[r²SCAN] lanthanum tungsten nitride (LaWN₃) [Pna2₁, orthorhombic]: net spin moment = 0.00 μB/atom
[r²SCAN] CsLaO₂ (cesium lanthanum oxide) [R3m, rhombohedral]: calculated density = 5.93 g cm⁻³, energy of cohesion = 5.35 eV atom⁻¹